DFT results

## ordered SnTe0.75S0.25 (#31)
r2SCAN+rVV10 results
mean Bader charge (Sn): 0.76 e
mean Bader charge (Te): -0.68 e
mean Bader charge (S): -1.01 e

## Bi2MnBr8 (#12)
r2SCAN+U+rVV10 results
mean Bader charge (Bi): 1.52 e
mean Bader charge (Mn): 1.35 e
mean Bader charge (Br): -0.55 e

## Rb3AlF7 (#127)
r²SCAN results
mean Bader charge (Rb): 0.92 e
mean Bader charge (Al): 2.63 e
mean Bader charge (F): -0.77 e

## Mg5Rh4Ir (#123)
r²SCAN results
mean Bader charge (Mg): 1.59 e
mean Bader charge (Rh): -1.55 e
mean Bader charge (Ir): -1.75 e

## Y2Ga3Al2 (#63)
r²SCAN results
mean Bader charge (Y): 1.56 e
mean Bader charge (Ga): -1.53 e
mean Bader charge (Al): 0.74 e

## CsTbCdSe3 (#63)
r2SCAN+rVV10 results
mean Bader charge (Cs): 0.81 e
mean Bader charge (Tb): 1.89 e
mean Bader charge (Cd): 0.65 e
mean Bader charge (Se): -1.12 e

## La4CoAl (#216)
r²SCAN results
mean Bader charge (La): 0.67 e
mean Bader charge (Co): -1.59 e
mean Bader charge (Al): -1.06 e

## CaYAu6 (#12)
r²SCAN results
mean Bader charge (Ca): 1.43 e
mean Bader charge (Y): 1.86 e
mean Bader charge (Au): -0.55 e

## Co3(C2O4)(SeO3)2 (#12)
r2SCAN+U results
mean Bader charge (Co): 1.48 e
mean Bader charge (C): 1.73 e
mean Bader charge (Se): 2.05 e
mean Bader charge (O): -1.20 e

## HoNiGa2 (#63)
r²SCAN results
mean Bader charge (Ho): 1.53 e
mean Bader charge (Ni): -0.84 e
mean Bader charge (Ga): -0.34 e

## La3Mg2Au2Si4 (#71)
r²SCAN results
mean Bader charge (La): 1.57 e
mean Bader charge (Mg): 1.51 e
mean Bader charge (Au): -1.40 e
mean Bader charge (Si): -1.23 e

## C16H20FNO2 (P1)
r2SCAN+rVV10 results
mean Bader charge (C): 0.22 e
mean Bader charge (H): 0.05 e
mean Bader charge (O): -1.21 e
mean Bader charge (N): -1.27 e
mean Bader charge (F): -0.67 e